Within PBEsol on r²SCAN+rVV10 geometries, the 5-cation-layer free-standing (111) slab of cubic P-43m HfO2 (with 4 H2O taken up on each face per 44 Å² cell) (remark: not checked against measurements; the film left that phase as it relaxed, and what it became depends on the search; some molecules are loosely bound and turn easily; sensitive to the arrangement of H) is found to have a magnitude of the vacuum-level step across the film of 3.19 eV.

an unsupported 5-cation-layer Hf0.5Zr0.5O2 (-111) slab cleaved from the monoclinic P21/c phase (Hf and Zr in alternate planes, with 4 HF taken up on each face per 44 Å² cell) was studied in r²SCAN on r²SCAN+rVV10 geometries (remark: not checked against measurements; sensitive to the arrangement of H), where its magnitude of the vacuum-level step across the film equals 0.03 eV.